Simulation summary

Al3Co2W3 (space group P-62m, No. 189), under biaxial strain of -2.4% in the (11-20) plane by HISS => calculated band gap 0.00 eV